Calculated properties

- bare Pd(111) slab, surface Pd atom (bonded to H and 9 Pd; level with the adsorbate-free surface's top heavy atom; one of 6 alike) beside reacted SiH3(NiPr2) (split into C6H14NSi (on Pd) and 3 × H (on Pd)), coverage 0.95 per nm²: r²SCAN+rVV10 (remark: other products may be lower) Pd–H bond length 1.79 angstrom, minimum Pd–Pd bond length 2.69 angstrom, Pd-Pd bond length (max) 2.80 angstrom